Calculated properties

At the r2SCAN+D4 level, Ga4P3SCl (space group #31) shows a closest approach in energy of the top valence band to the next lower band around the VBM of 0.20 eV, a smallest principal effective mass of holes of 0.14 m_e, a splitting between the top two valence bands at the VBM of 0.27 eV, an average in-plane hole effective mass of 0.22 m_e, an absolute CBM offset between spin channels of 0.00 eV and a splitting between the spin-up and spin-down valence band maxima of 0.00 eV. At the r2SCAN level, RhIrB2 (space group P-6m2) shows a resistivity ρ at 300 K of 7 micro-ohm cm.